ordered GaTe0.5Se0.5 [P3m1], P3m1 order with 10% unlike pairs by PET-OMAD-S+D3(BJ) (machine-learned potential) => atomic volume 25 Å³ per atom
C1 Ge3 Si2 [Imm2], -1.5% uniaxial strain along [001] by SevenNet-0 (machine-learned potential) => atomic volume 18 Å³ per atom